* trigonal CaMg2P2O8 (P-3, #147), (10-11) face, d_slab = 11.5 Å: HSE06 mean nearest-neighbor separation 1.646 angstrom, vertical distance between the film's topmost and bottommost nuclei 10.31 angstrom, minimum interatomic distance 1.506 angstrom
* monoclinic KNa2Ga3Te6 (C2/m, #12): r²SCAN DOS within ~0.4 eV of E_F 0.271 states/eV per atom
* ZrPd2Al5, (100)-oriented film, approximately 10 Å thick, indexed in the ordered unit cell, with Cd on the outermost Al sites: HISS work function Φ 4.37 eV
* triclinic Mg2Hg4Se5S (P1, #1): GGA-PBEsol (remark: doubtful: the gap is so narrow that the bands may be crossed or inverted) computed energy gap 0.04 eV
* tetragonal MoCu5 (P4/mmm, #123), (110) face, d_slab = 3.6 Å: HSE06 computed energy gap 0.00 eV
* orthorhombic ordered Sn1.5Si1.5N4 (Imm2, #44): HLE16 CBM effective mass 0.24 m_e
* monoclinic ordered Cd0.8Zn0.2S0.2Te0.8 (Cm, #8), point defect Br_{Te} (site 2 of 4), on 1 of 12 sublattice sites: HSE06 (remark: doubtful) ΔE_sub 0.78 eV
* orthorhombic IrIn3 (Cmcm, #63), (010) face, d_slab = 9.6 Å: r²SCAN specific surface energy 0.85 J m-2
* TaVW4 (P4/mmm): MACE-MPA-0 (machine-learned potential) lowest optical-branch frequency at the BZ center (negative for an imaginary mode) 75.89 cm^-1
* B20 PtAl (P213), Fe substituting for Pt, 1 in 16: GGA-PBEsol ΔE_sub 1.99 eV
* orthorhombic Hf6Fe5Co (Immm, #71), (001) face, d_slab = 19.8 Å: r²SCAN total magnetic moment per atom 0.25 μB/atom
* orthorhombic Li5NBr2 (Immm, #71), neutral point defect Br_{i}, 40-atom host supercell: GGA-PBEsol total spin magnetic moment of the cell 1 μ_B, largest atomic spin magnetic moment 0.424 μ_B